First-principles data

We ran r²SCAN+rVV10 on Ba₂RhSbN in P4/mmm and found that its imaginary part of the dielectric constant due to interband transitions at 3 eV is 8.0 and its imaginary part of the dielectric constant due to interband transitions at 5 eV is 5.3.
When La₂Au₂Ga in P4/mbm is calculated with DFT (r2SCAN), the imaginary part of the dielectric constant due to interband transitions at 3 eV is 11 and the imaginary part of the dielectric constant due to interband transitions at 5 eV is 4.9.
When WRu₃ in P-6m2 is calculated with DFT (r2SCAN), the imaginary part of the dielectric constant due to interband transitions at 3 eV is 25 and the imaginary part of the dielectric constant due to interband transitions at 5 eV is 14.
When Li₅Hg₃ in Cmmm is calculated with DFT (r2SCAN), the imaginary part of the dielectric constant due to interband transitions at 0.5 eV is 88, the imaginary part of the dielectric constant due to interband transitions at 0.75 eV is 57, the imaginary part of the dielectric constant due to interband transitions at 1 eV is 36, the imaginary part of the dielectric constant due to interband transitions at 1.25 eV is 26, the imaginary part of the dielectric constant due to interband transitions at 1.5 eV is 17 and the imaginary part of the dielectric constant due to interband transitions at 2 eV is 9.5.
When CaNi4Zn in P-6m2 is calculated with DFT (r2SCAN), the imaginary part of the dielectric constant due to interband transitions at 0.5 eV is 80, the imaginary part of the dielectric constant due to interband transitions at 0.75 eV is 53, the imaginary part of the dielectric constant due to interband transitions at 1 eV is 40, the imaginary part of the dielectric constant due to interband transitions at 1.25 eV is 38, the imaginary part of the dielectric constant due to interband transitions at 1.5 eV is 31 and the imaginary part of the dielectric constant due to interband transitions at 2 eV is 19.
We ran DFT (r2SCAN) on AgGa2Al5 in I4/mmm and found that its imaginary part of the dielectric constant due to interband transitions at 0.5 eV is 392, its imaginary part of the dielectric constant due to interband transitions at 0.75 eV is 111, its imaginary part of the dielectric constant due to interband transitions at 1 eV is 65, its imaginary part of the dielectric constant due to interband transitions at 1.25 eV is 55, its imaginary part of the dielectric constant due to interband transitions at 1.5 eV is 52 and its imaginary part of the dielectric constant due to interband transitions at 2 eV is 26.
We ran DFT (r2SCAN) on Sr₃Ca₂Ag₄ in C2/m and found that its imaginary part of the dielectric constant due to interband transitions at 3 eV is 2.6 and its imaginary part of the dielectric constant due to interband transitions at 5 eV is 2.7.
We ran DFT (r2SCAN) on AgIn₄Bi in C2/m and found that its imaginary part of the dielectric constant due to interband transitions at 3 eV is 8.8 and its imaginary part of the dielectric constant due to interband transitions at 5 eV is 2.3.
We ran DFT (r2SCAN) on AgAuSe₂ in P2₁/c and found that its imaginary part of the dielectric constant due to interband transitions at 0.5 eV is 6.2, its imaginary part of the dielectric constant due to interband transitions at 0.75 eV is 9.4, its imaginary part of the dielectric constant due to interband transitions at 1 eV is 34, its imaginary part of the dielectric constant due to interband transitions at 1.25 eV is 25, its imaginary part of the dielectric constant due to interband transitions at 1.5 eV is 14 and its imaginary part of the dielectric constant due to interband transitions at 2 eV is 12.
When SmPd2Ge in Pnma is calculated with DFT (r2SCAN), the imaginary part of the dielectric constant due to interband transitions at 3 eV is 12 and the imaginary part of the dielectric constant due to interband transitions at 5 eV is 7.6.
We ran DFT (r2SCAN) on BaYMn2S5 in P4/mmm and found that its imaginary part of the dielectric constant due to interband transitions at 3 eV is 7.2 and its imaginary part of the dielectric constant due to interband transitions at 5 eV is 5.3.
We ran DFT (r2SCAN) on Ca₂Rh₅SnSi₂ in P4/mbm and found that its imaginary part of the dielectric constant due to interband transitions at 0.5 eV is 30, its imaginary part of the dielectric constant due to interband transitions at 0.75 eV is 34, its imaginary part of the dielectric constant due to interband transitions at 1 eV is 38, its imaginary part of the dielectric constant due to interband transitions at 1.25 eV is 25, its imaginary part of the dielectric constant due to interband transitions at 1.5 eV is 26 and its imaginary part of the dielectric constant due to interband transitions at 2 eV is 19.
When La₄Pd₁₂Ge in Im-3m is calculated with DFT (r2SCAN), the imaginary part of the dielectric constant due to interband transitions at 0.5 eV is 44, the imaginary part of the dielectric constant due to interband transitions at 0.75 eV is 21, the imaginary part of the dielectric constant due to interband transitions at 1 eV is 19, the imaginary part of the dielectric constant due to interband transitions at 1.25 eV is 22, the imaginary part of the dielectric constant due to interband transitions at 1.5 eV is 17 and the imaginary part of the dielectric constant due to interband transitions at 2 eV is 15.
We ran DFT (r2SCAN) on HfTaFe₄ in F-43m and found that its imaginary part of the dielectric constant due to interband transitions at 0.5 eV is 44, its imaginary part of the dielectric constant due to interband transitions at 0.75 eV is 31, its imaginary part of the dielectric constant due to interband transitions at 1 eV is 30, its imaginary part of the dielectric constant due to interband transitions at 1.25 eV is 32, its imaginary part of the dielectric constant due to interband transitions at 1.5 eV is 34 and its imaginary part of the dielectric constant due to interband transitions at 2 eV is 34.
We ran DFT (r2SCAN) on Ba₂CuAu₃As₄ in P-4m2 and found that its imaginary part of the dielectric constant due to interband transitions at 3 eV is 11 and its imaginary part of the dielectric constant due to interband transitions at 5 eV is 8.2.
When RhPdPtSb in P4/nmm is calculated with DFT (r2SCAN), the imaginary part of the dielectric constant due to interband transitions at 3 eV is 12 and the imaginary part of the dielectric constant due to interband transitions at 5 eV is 8.4.
When rhombohedral CuTi₂S₄ is calculated with DFT (r2SCAN), the imaginary part of the dielectric constant due to interband transitions at 3 eV is 7.1 and the imaginary part of the dielectric constant due to interband transitions at 5 eV is 7.6.
When YMg₃Zn₈ in P3m1 is calculated with DFT (r2SCAN), the imaginary part of the dielectric constant due to interband transitions at 3 eV is 15 and the imaginary part of the dielectric constant due to interband transitions at 5 eV is 3.2.
We ran DFT (r2SCAN) on LaPtZnGe2 in I-4m2 and found that its imaginary part of the dielectric constant due to interband transitions at 0.5 eV is 7.1, its imaginary part of the dielectric constant due to interband transitions at 0.75 eV is 17, its imaginary part of the dielectric constant due to interband transitions at 1 eV is 39, its imaginary part of the dielectric constant due to interband transitions at 1.25 eV is 32, its imaginary part of the dielectric constant due to interband transitions at 1.5 eV is 27 and its imaginary part of the dielectric constant due to interband transitions at 2 eV is 17.
We ran DFT (r2SCAN) on TiPdPtIn in F-43m and found that its imaginary part of the dielectric constant due to interband transitions at 0.5 eV is 44, its imaginary part of the dielectric constant due to interband transitions at 0.75 eV is 59, its imaginary part of the dielectric constant due to interband transitions at 1 eV is 26, its imaginary part of the dielectric constant due to interband transitions at 1.25 eV is 21, its imaginary part of the dielectric constant due to interband transitions at 1.5 eV is 20 and its imaginary part of the dielectric constant due to interband transitions at 2 eV is 17.
When PtCu₂Al₆ in Immm is calculated with DFT (r2SCAN), the imaginary part of the dielectric constant due to interband transitions at 3 eV is 18 and the imaginary part of the dielectric constant due to interband transitions at 5 eV is 5.4.
When Mg5Cu in P4/mmm is calculated with DFT (r2SCAN), the imaginary part of the dielectric constant due to interband transitions at 3 eV is 2.7 and the imaginary part of the dielectric constant due to interband transitions at 5 eV is 1.0.
We ran DFT (r2SCAN) on AuHf₄N₃ in P6₃/mmc and found that its imaginary part of the dielectric constant due to interband transitions at 0.5 eV is 98, its imaginary part of the dielectric constant due to interband transitions at 0.75 eV is 70, its imaginary part of the dielectric constant due to interband transitions at 1 eV is 54, its imaginary part of the dielectric constant due to interband transitions at 1.25 eV is 28, its imaginary part of the dielectric constant due to interband transitions at 1.5 eV is 26 and its imaginary part of the dielectric constant due to interband transitions at 2 eV is 14.
We ran DFT (r2SCAN) on Ni2TeSe in Amm2 and found that its imaginary part of the dielectric constant due to interband transitions at 0.5 eV is 90, its imaginary part of the dielectric constant due to interband transitions at 0.75 eV is 50, its imaginary part of the dielectric constant due to interband transitions at 1 eV is 36, its imaginary part of the dielectric constant due to interband transitions at 1.25 eV is 24, its imaginary part of the dielectric constant due to interband transitions at 1.5 eV is 17 and its imaginary part of the dielectric constant due to interband transitions at 2 eV is 14.